Computed values

cubic InPt4Ba [No. 216]
functional: PBEsol
lattice parameter a: 7.724 Å

cubic IrTiLiSi [No. 216], neutral Li vacancy (V(Li)), 64-atom supercell, elemental reference states
functional: r2SCAN+rVV10
energy of formation: 1.06 eV

cubic AlCoMn2 [No. 216], substitutional Au on the Al site (Au(Al)), sublattice concentration 1/8
functional: optB88-vdW
remark: doubtful: the moment doesn't fit the electron count, so bands are partly filled on this k-mesh
total spin moment per cell: 53.81 μ_B
maximum local spin moment: 2.931 μ_B

YWC2 [Pnma], (110) surface, 5.8 Å film
functional: r²SCAN
average DOS within approximately ±0.2 eV of the Fermi level: 0.320 states/eV per atom

tetragonal Ta3B2 [No. 127], substitutional W on the Ta site (W(Ta)) (12-fold site), sublattice concentration 1/18
functional: HSE06
average DOS within approximately ±0.4 eV of the Fermi level: 0.199 states/eV per atom

monoclinic B3AlNAsP2 [No. 6]
functional: evGW0@r2SCAN
calculated band gap Eg: 0.99 eV

ZnCd4Se5 [I-4]
functional: LDA
remark: doubtful: it includes the strain energy of another functional's geometry
ΔEf: -0.46 eV/atom

SrHOI [P63mc], (11-20) surface, 6.3 Å film
functional: r²SCAN
EA: 1.59 eV

Mg2Zn5S7 [R3m]
functional: HSE06
calculated maximum bandgap in the neighbourhood of the Fermi energy: 3.515 eV
calculated E_gap (HOMO-LUMO): 3.515 eV

orthorhombic PbO2 [No. 62], (001) slab, thickness t = 5.6 Å
functional: AM05
remark: doubtful: the gap is so narrow that the bands may be crossed or inverted
calculated min. direct gap: 0.124 eV

trigonal Fe2ZrBa3O9 [No. 164], substitutional S on the O site (S(O)) (next to 2 Fe), 11.1% S doping
functional: r²SCAN
remark: doubtful: the moment doesn't fit the electron count, so bands are partly filled on this k-mesh
total spin moment per cell: 8.215 μ_B
maximum local spin moment: 3.438 μ_B

AlNiPt2Co2, (110) slab, ~8 Å thick
functional: LDA
average DOS within approximately ±0.2 eV of the Fermi level: 1.229 states/eV per atom
spin polarisation in the vicinity of the Fermi level: -43.90 %
maximum local spin moment: 1.928 μ_B

tetragonal ordered In0.6Al0.4N [No. 119], neutral Al vacancy (V(Al)), 50-site supercell
functional: HSE06
remark: doubtful
calculated maximum bandgap in the neighbourhood of the Fermi energy: 0.705 eV
experimental value: In0.6Al0.4N (alloy, P63mc): optical gap 2.3 eV (film, 298 K, apparent gap, high residual carrier concentration, optical transmittance)

hexagonal Al3MnY3Si2 [No. 189]
functional: rVV10
remark: not the ground state
average DOS within approximately ±0.4 eV of the Fermi level: 0.499 states/eV per atom
spin polarisation in the vicinity of the Fermi level: -44.14 %
maximum local spin moment: 1.951 μ_B

tetragonal AlIn2MgSr [No. 119], neutral Al vacancy (V(Al)), 25-site supercell
functional: r²SCAN
average DOS within approximately ±0.4 eV of the Fermi level: 0.371 states/eV per atom

CaCu2GeS4 [I-42m], Cl substituting for S, 1 in 16
functional: r²SCAN
substitution energy E_sub: 0.50 eV

monoclinic W5MoBa2Se6 [No. 6]
functional: vdW-DF-cx
remark: doubtful: it includes the strain energy of another functional's geometry
ΔEf: -0.69 eV/atom

monoclinic Sn4Au3 [No. 12], (100) slab, thickness t = 3.8 Å
functional: HSEsol
calculated band gap Eg: 0.00 eV

Ba2Ag4Ga3Al [C222], In substituting for Ag (site 1 of 3), 1 in 12
functional: PBEsol
average DOS within approximately ±0.4 eV of the Fermi level: 0.558 states/eV per atom

trigonal V2MnBaK2O8 [No. 164]
functional: LDA+U
maximum local spin moment: 4.566 μ_B

orthorhombic Zn4HgS3Se2 [No. 44]
functional: HSE06
volume per atom: 22.3 Å³/atom

Si3Ge2Sn [Cm], (010) surface, 6.0 Å film, hydrogen-capped
functional: vdW-DF2
EA: 3.57 eV

hexagonal Cu2Si [No. 189], neutral Cu vacancy (V(Cu)) (12-fold site), 27-site supercell
functional: r²SCAN
mean radial displacement of the defect's first coordination shell (positive outward): -0.030 Å
displacement d_max of the most displaced host atom: 0.088 Å

monoclinic NiPdCo [No. 12], (100) slab, thickness t = 5.3 Å
functional: HISS
remark: doubtful: it includes the strain energy of another functional's geometry
surface energy σ: 1.26 J/m2

orthorhombic Al3Ga2PAs4 [No. 44], (010) slab, thickness t = 8.0 Å
functional: r2SCAN+SOC
remark: doubtful: it includes the strain energy of another functional's geometry
surface energy σ: 0.82 J/m2

SiGeSb2Se6 [R3]
functional: PET-OMat-S+D3(BJ) (machine-learned potential)
bulk modulus B: 30 GPa

purple gold (Al2Au), substitutional Ga on the Al site (Ga(Al)), sublattice concentration 1/16
functional: LDA
remark: doubtful: it includes the strain energy of another functional's geometry
substitution energy E_sub: 0.36 eV

trigonal Sn2As2Se5 [No. 164], substitutional Cu on the Sn site (Cu(Sn)), sublattice concentration 1/8
functional: HSE06
calculated maximum bandgap in the neighbourhood of the Fermi energy: 0.466 eV
calculated E_gap (HOMO-LUMO): 0.000 eV

monoclinic Ni4Pd [No. 12], (100) slab, thickness t = 7.2 Å
functional: PBEsol
total magnetic moment per atom: 0.60 μ_B/atom

tetragonal Sn3InAg4Ba2 [No. 115], neutral Ag vacancy (V(Ag)) (site 2 of 3), 30-site supercell
functional: HSEsol
average DOS within approximately ±0.4 eV of the Fermi level: 0.466 states/eV per atom

monoclinic Al5S6 [No. 12]
functional: r²SCAN
average DOS within approximately ±0.4 eV of the Fermi level: 0.229 states/eV per atom

monoclinic Rh4Nb4AsP3 [No. 6]
functional: optB86b-vdW
remark: doubtful: it includes the strain energy of another functional's geometry
ΔEf: -0.81 eV/atom